compound, space group, case, functional, remark, result
interstitially dissolved fluorine at the asymmetric 70° boundary between (10 -6 -4 1) and (8 -6 -2 -9) facing planes in hcp ruthenium, -, "site 72 of 79, sorted from most to least stable with an ML potential, 0.99 solute atoms nm⁻²", r2SCAN, not checked against measurements; it moved off that site as it relaxed, E_seg relative to the most stable site in bulk Ru (negative if bound) -1.69 eV
Al3Ni5, Cmmm, "Ni content 0.2 at.% above stoichiometry, b axis longer than a", PBEsol + transition-state theory with r²SCAN vibrations, the same calculation in r2SCAN missed its lab check on diffusion in compounds; a lower path may exist, "activation energy for net-transport (non-tracer) diffusion of whole formula units along the c axis at 300 °C 3.09 eV; lg(D_∥c/(cm²/s)) for net, non-tracer transport of complete formula units, T = 100 °C -41.6; lg(D_∥c/(cm²/s)) for net, non-tracer transport of complete formula units, T = 300 °C -27.4; lg(D_∥c/(cm²/s)) for net, non-tracer transport of complete formula units, T = 400 °C -23.3"
"aqueous conversion of [WO(C6H4O2)(C6H5O2)(OH)] (distorted octahedral, singlet, ligand bound by 3 phenolic O and 1 phenolic OH, protonated at coordinated phenolic O) to [WO(C6H4O2)(C6H5O2)(OH)(H2O)] (octahedral, singlet, ligand bound by 3 phenolic O, protonated at phenolic O)", -, "balanced by liquid water; ligand, in any protonation state: catecholate", r²SCAN-D4/SMD//B3LYP-D4 with no outer waters, not checked against measurements, ΔG° at 25 °C 9.7 kJ mol⁻¹
short-circuited W(110)/Pca2_1-Hf0.5Zr0.5O2(001)/W(110) heterostructure, -, "thickness 8 cation layers, ordered alloy, bcc-W strained to the film's in-plane lattice, single domain, abrupt interfaces, cubic fluorite as the polarization reference, top interface enriched by 1/2 H per outermost cation, polarization pointing up", RPBE on r²SCAN+rVV10 geometries, not checked against measurements, internal electric field along the film normal (positive along the polarization) 0.8 MV/cm
the gas-phase dissociative ionization e⁻ + In(MeCp)Me → In(MeCp)⁺ + CH3 + 2 e⁻, -, -, ωB97M-V//ωB97X-D3(BJ), not checked against measurements; a structure keeps a stray imaginary mode, 0 K thermochemical limit for the reaction 7.75 eV
aqueous [Pd(OH)3(H2O)3]⁺, -, "octahedral, singlet", B3LYP-D4/C-PCM with no outer waters, -, d(Pd–OH) 1.927 angstrom; Pd–O(H2O) bond length 2.114 angstrom
amorphous TiO2 with 4.1 OH per 100 Å² of surface, -, "reaction O-H* + RuCpEt(CO)2 → O-RuEt(CO)2* + CpH (RuCpEt(CO)2 = dicarbonyl(cyclopentadienyl)(ethyl)ruthenium), in-plane cell area 1.46 nm²", optB88-vdW//r²SCAN+rVV10, not checked against measurements; one patch of a glass that a learned potential made, ΔE_rxn (separated reactants → adsorbed products) -0.54 eV; reaction energy from the separated reactants to the separated products 0.58 eV; net reaction energy with reactants and products at infinite separation and the surface annealed 0.47 eV; product desorption energy 1.12 eV
amorphous Al2O3 with 7.2 OH per 100 Å² of surface, -, "tetraisopropoxohafnium adsorbed, in-plane cell area 2.22 nm²", r²SCAN+rVV10, includes a surface proton's move; one patch of a glass that a learned potential made; the slab has a lower form, "shortest oxygen–aluminum distance, from the molecule to the surface 1.83 angstrom; shortest hafnium–oxygen distance, from the molecule to the surface 2.35 angstrom; maximum Hf-O bond strain in the molecule on adsorption 18 %; Bader charge of the adsorbate -0.09 e"
gaseous WOI2, -, -, r²SCAN-D4//PBE0-D3(BJ), -, energy of the broken-symmetry singlet relative to the triplet 9.3 kJ/mol
cyclo[CH2CH2CH2CH2CH2CH2CHCH] on Si-terminated PtSi(011) (axes b < a < c), -, -, rev-vdW-DF2, -, "change in zero-point energy upon adsorption 0.04 eV; adsorbate net charge from Bader charge analysis -1.06 e; adsorbate-induced work function change, one adsorbate per 1.58 nm² -0.50 eV; largest harmonic frequency of the adsorbed species 2973 cm^-1"
CH2NC(CH3)NCH on the Al/Co-terminated (110) surface of CoAl, -, -, rev-vdW-DF2, -, shortest C–Co bond length between adsorbate and surface 1.94 angstrom; shortest N–Al bond length between adsorbate and surface 1.89 angstrom; shortest N–Co bond length between adsorbate and surface 1.98 angstrom; longest C–N bond in the adsorbed species 1.47 angstrom; adsorbate C–C bond length 1.49 angstrom
gas-phase dissociation SnH3(NEt2) → SnH3 + NEt2, -, -, PBE0-D3(BJ)//ωB97X-D3(BJ), not checked against measurements, dissociation energy at 0 K 2.37 eV
beta-N4Si3, -, "silicon-site vacancy (V_Si), spin-polarized, total moment 2 μB at charge state 0 and 1 μB at charge state -1", r²SCAN + one-dimensional multiphonon theory with HSE06 coupling, "from an extrapolated curve; near or past the s-wave limit, so it only shows fast capture; such values missed their lab check badly, and real capture can be far faster", "direct NMP hole capture cross section, 300 K, charge state -1 4.2e-13 cm²"
reaction Rh(acac)(CO)2(g) + 3 O2(g) → Rh(s) + 3 CO2(g) + 4 CO(g) + 7/2 H2(g), -, acac: acetylacetonate, optB88-vdW//rev-vdW-DF2, "this method missed its lab check, putting depositions too far uphill", "ΔE_elec of reaction -7.52 eV; ΔG_rxn (200 °C, each gas at 1 bar) -12.46 eV; ΔG_rxn (300 °C, each gas at 1 bar) -13.31 eV; ΔG_rxn (400 °C, each gas at 1 bar) -14.17 eV"
gaseous WOBr3, -, 10 Pa mixed with 100 Pa of N2, unimolecular rate theory on ωB97M(2)//PBE0-D3(BJ), the same calculation in ωB97M-V missed its lab check on main-group rates; a ground state's spin is unsure, "log k upper limit (base 10, k in s⁻¹) for total one-step unimolecular decomposition at 100 °C -27.0; log k upper limit (base 10, k in s⁻¹) for total one-step unimolecular decomposition at 200 °C -18.1; log k upper limit (base 10, k in s⁻¹) for total one-step unimolecular decomposition at 300 °C -12.5; log k upper limit (base 10, k in s⁻¹) for total one-step unimolecular decomposition at 400 °C -8.7; temperature for an upper-limit total one-step unimolecular decomposition rate of 0.01 s⁻¹ 720 °C"
the reaction H2O* + I* → HI* + OH* on Co(0001), -, -, harmonic transition-state theory on optB88-vdW//rev-vdW-DF2, the same calculation in rev-vdW-DF2 missed its lab check on barriers, "log10 of the forward rate constant in site⁻¹ s⁻¹ at 200 °C and unit coverages -3.1; log10 of the forward rate constant in site⁻¹ s⁻¹ at 300 °C and unit coverages -0.4; log10 of the forward rate constant in site⁻¹ s⁻¹ at 400 °C and unit coverages 1.4; log10(k_rev/s⁻¹) at 300 °C, per site at unit coverages 11.4"
amorphous HfO2 with 6.7 OH per 100 Å² of surface, -, "acetic acid adsorbed, in-plane cell area 1.19 nm²", transition-state theory on optB88-vdW//r²SCAN+rVV10, not checked against measurements; one patch of a glass that a learned potential made, Arrhenius activation energy of molecular desorption at 250 °C 1.22 eV; log10(k_des/s⁻¹) for molecular desorption at 150 °C 3.0; log10(k_des/s⁻¹) for molecular desorption at 250 °C 5.8; log10(k_des/s⁻¹) for molecular desorption at 350 °C 7.7; log10(k_des/s⁻¹) for molecular desorption at 450 °C 9.0
Si(110) surface with all other sites capped by H, -, "band of the As-H stretch of AsH2 bonded to Si (one mode per cell) at the reacting site after the step AsH3(g) → AsH2* + H* (at two bonded surface atoms (bare Si and bare Si)), 1.3 nm² per periodic cell", PBEsol, not checked against measurements; the product may have lower forms, IR intensity per cell with the field normal to the surface 0.1 km/mol
reaction Rh(acac)(CO)2(g) + 1/2 [Al(N(CH3)2)3]2(g) → RhAl(s) + CH3CCC(CH3)O(g) + 1/2 HN(CH3)2(g) + 5/2 CH3NCH2(g) + 2 CO(g) + 1/2 H2(g) + H2O(g), -, acac: acetylacetonate, ωB97M-V with measured sublimation enthalpies and rev-vdW-DF2's formation energy of the solid, this method missed its lab check, enthalpy of reaction at 298 K 4.53 eV
Mo(N(CH3)2) adsorbed on Si-terminated tetragonal MoSi2(112), -, -, rev-vdW-DF2, -, shortest Mo–Si bond length between adsorbate and surface 2.48 angstrom; shortest adsorbate-surface Mo-Mo bond length 3.17 angstrom; shortest N–Si bond length between adsorbate and surface 1.85 angstrom; Mo-N bond length of the adsorbed species 2.28 angstrom; longest C–N bond in the adsorbed species 1.48 angstrom
amorphous Ga-Zn oxide (Ga:Zn = 1:5), -, "O atom (bonded to 4 Zn; 2.99 Å from the defect) at an O vacancy holding one H (charge -1; as H on metal; the missing O was bonded to 1 Ga and 2 Zn; nearest metals Zn at 1.8 Å, Zn at 2.1 Å, Zn at 2.7 Å, Zn at 2.7 Å and Ga at 2.9 Å)", HSE06 on r²SCAN geometries, "such values missed their lab check; a learned potential made the glass; metals trap two of the electrons, and in HSE06 such forms are almost never as stable as charge +1", C_Q(¹⁷O) -1.64 MHz
gaseous SnCl3(OMe)⁻, -, "doublet, anion of: trichloro(methoxo)tin", ωB97X-D3(BJ), -, widest angle at tin between Sn–Cl and Sn–O bonds 97 degrees
surface reaction SiH2CH2CHCH2* → SiHCH2CHCH2* + H* on the Si-terminated IrSi(011) surface (axes b < a < c), -, -, rev-vdW-DF2, not checked against measurements, ΔE_rxn (species adsorbed separately) -0.20 eV
gas-phase reaction Mo(C2H4)(CO)5 → Mo(CO)5 + C2H4, -, -, a collision-limit estimate on PBE0-D3(BJ), not checked against measurements, "upper-bound log10 k(p→∞) at 200 °C, with k in s⁻¹ 5.2; upper-bound log10 k(p→∞) at 300 °C, with k in s⁻¹ 7.4; upper-bound log10 k(p→∞) at 400 °C, with k in s⁻¹ 9.0"
InP, -, "phosphorus-site vacancy (V_P), spin-polarized, total moment 0 μB at charge state +1 and 1 μB at charge state 0", HISS, one charge is never the lowest (negative U), ΔQ (+1/0) 6.28 amu^½ Å; maximum ionic displacement between the +1 and 0 charge states 0.53 angstrom
clean Mo(110), -, "ordered monolayer of the phosphonic acid C10H6F17O3P (R-PO(OH)2 → RPO3* + H2, R = 1H,1H,2H,2H-perfluorodecyl), surface density 2.38 molecules per nm², 1 in each cell", r²SCAN+rVV10 on rev-vdW-DF2 geometries, this kind of calculation missed its lab check; such changes were mostly too negative, coating-induced work function change -0.55 eV
prereaction complex for the Si(OCH3)2(CH2CH2CH3)(OB(OSiH3)2) + CH3OH channel of the gas-phase Si(OCH3)3(CH2CH2CH3) + B(OH)(OSiH3)2 reaction, -, singlet; second reactant: a molecular model of boron's hydroxyl; surface modeled: silica, r²SCAN-D4//ωB97X-D3(BJ), not checked against measurements, enthalpy at 298 K with respect to the infinitely separated reactants -35.7 kJ mol⁻¹
bare W(110), -, "reaction Ru(tmm)(CO)3 → Ru(tmm)(CO)2* + CO* (Ru(tmm)(CO)3 = tricarbonyl(trimethylenemethane)ruthenium) at a full inhibitor layer of butanal (bound by butanal → C4H7O* + ½ H2; 4.0 per nm²), less one molecule per cell,, 1.48 nm² cell", optB88-vdW//r²SCAN+rVV10, "not checked against measurements; the inhibitors move aside, over an unknown barrier; the top may be a constrained point on the way into the layer", "transition-state energy relative to the separated reactants 0.55 eV; E_TS(inhibited) − E_TS(uninhibited), each at its best site 5.10 eV"
isolated neutral Tc–Au diatomic system, -, energetically most favorable electronic state identified, scalar-relativistic r²SCAN, -, highest occupied one-electron energy level at an internuclear separation of 0.9 Å -3.50 eV; highest occupied one-electron energy level at an internuclear separation of 1 Å -3.99 eV; highest occupied one-electron energy level at an internuclear separation of 1.1 Å -4.08 eV; highest occupied one-electron energy level at an internuclear separation of 1.2 Å -3.90 eV; highest occupied one-electron energy level at an internuclear separation of 1.3 Å -4.17 eV; highest occupied one-electron energy level at an internuclear separation of 1.4 Å -4.01 eV
wurtzite AlN, P63mc, "Sc on Al's site, neutral", HSE06, -, on-site IFC of Sc (softest axis) 19.0 eV/Å²; on-site force constant of Sc along the intermediate principal axis 24.6 eV/Å²; largest eigenvalue of the on-site force-constant matrix of Sc 24.6 eV/Å²
(101) surface of α-cristobalite SiO2 with a single-silanol density of 4.9 nm⁻², -, "etch step (*O)2SiF2 + PF3(g) → (*O)SiF3 + *OPF2 (PF3 breaking the Si-O back bond; once the site has reacted with 1 HF), A_cell = 1.63 nm²", transition-state theory on rev-vdW-DF2//r²SCAN+rVV10, r2SCAN+rVV10 missed its lab check on barriers, log10(r/s⁻¹) for barrier crossing per vacant site from the gas at 1 Torr and 25 °C -27.1; log10(r/s⁻¹) for barrier crossing per vacant site from the gas at 1 Torr and 250 °C -15.4; log10(r/s⁻¹) for barrier crossing per vacant site from the gas at 1 Torr and 600 °C -9.0; log10 of the rate constant in s⁻¹ for reaction from the adsorbed state at 25 °C -19.9; log10 of the rate constant in s⁻¹ for reaction from the adsorbed state at 250 °C -6.9; log10 of the rate constant in s⁻¹ for reaction from the adsorbed state at 600 °C -0.1
amorphous In-Ga-Zn oxide (In:Ga:Zn = 2:1:1), -, "In atom (bonded to 6 O; 3.94 Å from the defect) at an O vacancy holding one H (charge +1; as H on metal; the missing O was bonded to 2 Ga and 1 Zn; nearest metals Ga at 1.9 Å, Zn at 1.9 Å, Ga at 2.4 Å, Ga at 2.4 Å and Ga at 3.4 Å)", HSE06 on r²SCAN geometries, "such values missed their lab check, which had only other elements; a learned potential made the glass", ¹¹⁵In quadrupolar coupling constant C_Q -191 MHz